Compound & Space group & System & Method & Remark & Result \\
\hline
reaction Ru(chd)(CO)3(g) + 3 H2O(g) → Ru(s) + C6H6(g) + 3 CO2(g) + 4 H2(g) & - & chd: 1,3-cyclohexadiene & ωB97M(2) with measured sublimation enthalpies & the same calculation in ωB97M-V missed its lab check & reaction enthalpy at 298 K 0.67 eV \\
monoclinic HfO2 & P21/c & calcium–titanium defect pair (Ca(Hf)–Ti(Hf)), charge -1, spin 1/2, about C1 symmetry, nucleus: Ti with 6 O at 1.84 to 2.16 Å, part of the defect, 2.78 Å from the atom with the most spin & r2SCAN on HSE06 geometries & not checked against measurements; this charge is never the stable one & quadrupole coupling eQVzz/h of ⁴⁷Ti -20.7 MHz \\
hydroxylated (0001) surface of α-Al2O3 with a bridging OH density of 15.3 nm⁻² & - & reaction O-H* + VOCl3 → O-VOCl2* + HCl (first ligand exchange), 1.37 nm² cell & r2SCAN+rVV10 & - & zero-point correction to the reaction energy (from the separated reactants to the separated products) -0.14 eV \\
OH-terminated α-cristobalite SiO2(101) with 4.9 single Si-OH groups per nm² & - & loss peak (mostly the O-H stretch of OH bonded to Y) in the infrared difference spectrum (after less before, reacting groups only, field normal to the surface, 20 cm-1 line width) of the step Y-O-H* + HfCl4 → Y-O-HfCl3* + HCl (earlier: YCp3 binds at O-H and loses Cp as CpH, then H2O replaces the grafted group's Cp with OH, releasing CpH (twice)), 1.6 nm² cell & r2SCAN+rVV10 & not checked against measurements; one OH had gained or lost an atom beforehand, which the equation doesn't show; noisy force constants; the product may have lower forms & infrared intensity lost (per cell, as that of one line of the same height) 72 km/mol \\
reaction Al(C2H5)3* → Al(C2H5)2* + C2H5* on Al-terminated θ-CuAl2(001) precovered with 1.1 iPr-amd per nm² & - & 1.83 nm² cell, iPr-amd: N,N'-diisopropylacetamidinate & r2SCAN+rVV10//rev-vdW-DF2 & the same calculation in rev-vdW-DF2 missed its lab check on clean surfaces' barriers; no saddle was found on the path & energy of the proposed path's top relative to the gas-phase reactant -1.08 eV \\
clean La2O3(0001) (hexagonal polymorph) & - & etch step COF2(g) → COF (on 1 La and 1 O) + F (on 3 La), with the surface's La-O formed (COF2 breaking its C-F bond), 1.20 nm² cell & HSE06-D3(BJ)//r2SCAN+rVV10 & not checked against measurements; the path starts from an adduct; the saddle covers only a later part of the step & activation barrier (from the adsorbed state) 0.09 eV; transition-state energy (relative to the separated reactants) -1.95 eV \\